Calculated properties

the reaction Ir(EtCp)(CO)2* → Ir(EtCp)(CO)* + CO* on Ir(111) was studied in harmonic transition-state theory on r²SCAN+rVV10//rev-vdW-DF2 (remark: the same calculation in rev-vdW-DF2 missed its lab check on barriers; an adsorbate's ring lies on the surface, and has nearly left its metal), where its log10 of the forward rate constant in s⁻¹ (200 °C) equals 10.7, its log10 of the forward rate constant in s⁻¹ (300 °C) equals 11.1 and its log10 of the forward rate constant in s⁻¹ (400 °C) equals 11.4.

the reaction CO* → C* + O* on Ru(0001) precovered with 11.8 F per nm² (1.02 nm² cell) was studied in harmonic transition-state theory on RPBE//rev-vdW-DF2 (remark: the barrier may be far too high, as the path may not begin at the reactant's lowest pose), where its log10 of the forward rate constant in s⁻¹ (200 °C) equals -30.7, its log10 of the forward rate constant in s⁻¹ (300 °C) equals -23.3, its log10 of the forward rate constant in s⁻¹ (400 °C) equals -18.1, its log10 of the backward rate constant in s⁻¹ (300 °C, per site at unit coverages) equals -1.2 and its log10 of the reaction probability per collision from the gas (300 °C, if the layer doesn't block it) equals -32.1.

Within harmonic transition-state theory on rev-vdW-DF2, the reaction Rh(MeCp)(chd)* + O* → Rh(chd)* + cyclo[C(CH3)(O)CHCHCHCH]* on Rh(111) precovered with 7.6 O per nm² (1.57 nm² cell, chd: 1,3-cyclohexadiene) (remark: this method missed its lab check on clean surfaces' barriers; includes a transfer of charge that depends on the cell, and is probably overstated; the layer has a lower arrangement that the search missed; the barrier may be too high, as the path starts above the reactants' lowest state; the layer rearranges into a higher form than its reference, and a lower one may exist; the search may have missed a lower arrangement of the layer; the path may rise further; only an estimate, as no saddle converged; may be too fast, as any rise to the separated fragments isn't counted) is found to have a log10 of the forward rate constant in s⁻¹ (200 °C, per site at unit coverages) of -7.9, a log10 of the forward rate constant in s⁻¹ (300 °C, per site at unit coverages) of -4.6 and a log10 of the forward rate constant in s⁻¹ (400 °C, per site at unit coverages) of -2.2.

Zn(C$_2$H$_5$)$_2$(ads) → Zn(C$_2$H$_5$)(ads) + C$_2$H$_5$(ads) on Br-covered Mo(110), initial Br coverage 5.3 atoms nm⁻² (simulation cell of 1.12 nm² in the surface plane) was studied in harmonic transition-state theory on optB88-vdW//rev-vdW-DF2 (remark: the same calculation in rev-vdW-DF2 missed its lab check on clean surfaces' barriers; the layer rearranges into a higher form than its reference, and a lower one may exist; may be too fast, as any rise to the separated fragments isn't counted), where its log10 of the forward rate constant in s⁻¹ (200 °C) equals 12.2, its log10 of the forward rate constant in s⁻¹ (300 °C) equals 12.3, its log10 of the forward rate constant in s⁻¹ (400 °C) equals 12.4 and its log10 of the reaction probability per collision from the gas (300 °C, if the layer doesn't block it) equals 0.0.